Task: estimate the r2SCAN+rVV10 result for RbNa$_{3}$Ga$_{4}$Se$_{6}$ [C2/m].
Answer: average Bader charge of Rb 0.76 e, average Bader charge of Na 0.86 e, average Bader charge of Ga 0.75 e and average Bader charge of Se -1.06 e

Task: estimate the r2SCAN+rVV10 result for Gd$_{2}$SiAt$_{2}$ [P$\bar{3}$m1].
Answer: cell volume per atom 35 Å^3/atom

Task: estimate the r2SCAN+U result for NiInO$_{3}$ [R3c].
Answer: cell volume per atom 11 Å^3/atom

Task: estimate the DFT-r2SCAN result for Ca2LaSbO6 [P21/c].
Answer: average Bader charge of Ca 1.60 e, average Bader charge of La 2.13 e, average Bader charge of Sb 3.04 e and average Bader charge of O -1.39 e

Q: What does DFT-r2SCAN give for BaEu$_{6}$H$_{2}$Si$_{3}$B$_{6}$O$_{26}$ [P6mm]?
A: The magnitude of e²qQ/h at the B site is 0.718 MHz and the highest nuclear quadrupole resonance frequency of boron is 0.414 MHz.

Q: What does DFT-r2SCAN give for Pr3WO6Cl3 [P63/m]?
A: The ab-plane hole mass is 5.9 m_e and the effective mass of holes in the c direction is 0.98 m_e.

Task: estimate the DFT-r2SCAN result for Zr$_{2}$NiIr [Amm2].
Answer: electric field gradient V$_{zz}$ at Ni 3.95 ×10²¹ V/m², Ni quadrupolar asymmetry parameter η$_{Q}$ 0.43, magnitude of e²qQ/h at the Ni site 15.5 MHz and highest nuclear quadrupole resonance frequency of nickel 7.98 MHz

Q: What does DFT-r2SCAN give for LaCuAu$_{4}$Ga$_{2}$ [R$\bar{3}$m]?
A: The ε″ (interband, 0.5 eV) is 56, the ε″ (interband, 0.75 eV) is 48, the ε″ (interband, 1 eV) is 48, the ε″ (interband, 1.25 eV) is 35, the ε″ (interband, 1.5 eV) is 24 and the ε″ (interband, 2 eV) is 14.